Simulation summary

When the V_{Ba}^0 defect (site 1 of 2) in 1:2 ordered perovskite Ba3CoTa2O9 (30-atom supercell) is calculated with PBEsol, the density of states within about 0.4 eV of the Fermi energy is 0.234 states/eV per atom, the spin polarisation of the electronic states near the Fermi level is -88.68 %, the total magnetic moment per cell is 8 μ_B and the highest spin magnetic moment among all atomic sites is 2.818 μ_B.
When CaF2 (Fm-3m) is calculated with rSCAN, the electron band mass is 0.55 m_e.
We ran PBEsol on VGa3(100) (I4/mmm, No. 139) (7.4 Å thick film) and found that its work function is 4.56 eV.
We ran HSE06 on V2Ru3Ge2 (R3m, No. 160) (remark: doubtful: it includes the strain energy of another functional's geometry) and found that its E_form is -0.57 eV atom⁻¹.
When Ni5In3 (Cmmm, No. 65) is calculated with PBEsol+DMFT, the largest long-lived d-shell local moment in the paramagnetic state is 0.115 μ_B, the max. d-shell μ_inst is 0.998 μ_B and the quasiparticle mass enhancement is 1.488.
We ran r2SCAN on the Br_{Cl} defect (next to 1 Mn) in Rb2MnCl4 (I4/mmm, No. 139) (substituted fraction x = 1/16) and found that its calculated widest band gap in the vicinity of the Fermi level is 3.605 eV and its calculated electronic gap between occupied and empty levels is 3.605 eV.
When SrRu2SiP(100) (I4mm, No. 107) (8.2 Å thick film) is calculated with r2SCAN+D3(BJ)-ATM, the calculated energy band gap is 0.00 eV.
We ran r2SCAN on the N_{C}^0 defect in VW2CN2 (P-6m2, No. 187) (24-atom supercell) and found that its average outward displacement of the defect's nearest neighbors is 0.006 Å and its largest host-atom relaxation distance is 0.009 Å.
When ZrInAl2(100) (I-4m2, No. 119) (8.0 Å thick film) is calculated with r2SCAN (remark: doubtful), the density of states within about 0.2 eV of the Fermi energy is 0.519 states/eV per atom.
We ran r2SCAN on the Mo_{Si}^0 defect (next to 6 Co, 1 Mo and 6 Si) in MoCo3Si4 (R3, No. 146) (32-atom supercell) and found that its average outward displacement of the defect's nearest neighbors is 0.047 Å and its largest host-atom relaxation distance is 0.224 Å.
We ran r2SCAN on the Br_{B} defect in AlB2-type NbB2 (with 12.5% bromine) and found that its average bond length at the dopant site (3 nearest neighbors) is 2.926 Å and its relative variation of the volume per atom is 55.27 %.
We ran r2SCAN on Hf5S8 (R-3m, No. 166) and found that its density of states within about 0.4 eV of the Fermi energy is 0.306 states/eV per atom.
When a (100) film of CaPdNiP2 (about 8 Å thick, with Sr for the outermost Ca) is calculated with HSE06, the work function is 3.50 eV.
When V12Cr2FeRu (I4/mmm, No. 139) is calculated with SCAN (remark: doubtful: it includes the strain energy of another functional's geometry), the E_form is -0.11 eV atom⁻¹.
When YLuGe2O7 (C2) is calculated with r2SCAN, the ρ_calc is 5.677 g cm⁻³, the mean nearest-neighbour distance is 1.837 Å, the a is 6.948 Å, the length of lattice vector b is 9.070 Å, the c is 4.948 Å and the lattice angle β of the conventional cell is 102.1 °.
When a neutral Ge vacancy (site 2 of 8) in Sn3Ge4 (Cm) (42-atom cell) is calculated with r2SCAN, the average outward displacement of the defect's nearest neighbors is -0.432 Å and the largest host-atom relaxation distance is 0.700 Å.
When Ba2OHI (C2/m) is calculated with PBEsol (remark: without LO-TO splitting), the maximum zone-center phonon frequency (no LO-TO splitting) is 892 1/cm.
We ran HSE06 on Sc2Se3(100) (P2_1/m, No. 11) (13.0 Å thick film) and found that its ionisation energy is 7.10 eV.
We ran r2SCAN on the Mg_{Ag} defect (4-fold site) in Sr2Ag3InBi4 (C222, No. 21) (substituted fraction x = 1/9) and found that its substitution energy is -0.39 eV.
When the (110) surface of Tl2RuCl2Br4 (C2/m) (11.3 Å film) is calculated with r2SCAN, the total magnetic moment per atom is 0.22 μB/atom.
We ran HISS+SOC on InGa2Sb3(110) (Cmc2_1, No. 36) (8.6 Å thick film) and found that its calculated direct gap Eg,dir is 1.756 eV.
We ran PBEsol on Cu3IrIn8 (Pm-3m) and found that its highest Γ-point phonon frequency of the simulation cell is 178.2 1/cm.
We ran PBEsol on Ga substituting for Si in BeHfSi (P63/mmc) (1 in 24) (remark: doubtful) and found that its substitution energy is 0.55 eV.
When the (100) surface of Au7CuAl2 (I4/mmm) (4.1 Å film) is calculated with r2SCAN, the mean nearest-neighbour distance is 2.540 Å, the slab thickness between the outermost nuclei is 2.511 Å and the smallest interatomic separation is 2.495 Å.
We ran MVS on the (101) surface of TaRh (P4/mmm) (9.1 Å film) (remark: doubtful: the cells may differ in a second way, such as a distortion that only some of them made, so their differences needn't come from the stated change) and found that its work function is 4.65 eV.
When Sc2GeN(10-10) (P6_3/mmc, No. 194) (13.9 Å thick film) is calculated with PET-OMat-S (machine-learned potential) (remark: doubtful: the cell's symmetry or starting geometry may have kept it from a lower structure), the γ_surf is 1.47 J m⁻².
When the V_{Zn}^0 defect (5-fold site) in Ca2Zn3Ga4Sn (P-4m2, No. 115) (30-atom supercell) is calculated with EV93, the density of states within about 0.4 eV of the Fermi energy is 0.310 states/eV per atom.
When Pb2SeTe(101) (P4/nmm, No. 129) (8.4 Å thick film) is calculated with HSE06, the γ_surf is 0.25 J m⁻².
When pyrite-type GeN2 is calculated with revTPSS, the calculated direct gap Eg,dir is 3.262 eV.
We ran PBEsol on the (110) surface of RuRhZnSn (F-43m) (4.4 Å film) and found that its density of states within about 0.2 eV of the Fermi energy is 1.590 states/eV per atom.
When the (101) surface of La9Ga4 (I4/m) (9.3 Å film) is calculated with PBEsol, the work function is 2.63 eV.
We ran r2SCAN on Ba2SnBi2 (C2/m, No. 12) and found that its volume per atom is 40.1 Å3/atom.